{"formula": "amorphous InGaZnO4 generated with a cooling rate of 270 K/ps", "case": "O atom (bonded to 1 In, 1 Ga and 2 Zn; to 1 Ga and 2 Zn without the defect; 2.69 Å from the defect) at interstitial H (charge -1; as H on metal; nearest metals Zn at 1.6 Å, In at 1.9 Å, Zn at 2.9 Å, In at 3.1 Å and Ga at 3.2 Å)", "xc": "LAK on r2SCAN geometries", "remark": "such values missed their lab check; a learned potential made the glass; usually not the lowest form at this charge", "quadrupole coupling C_Q of ¹⁷O [MHz]": -4.10}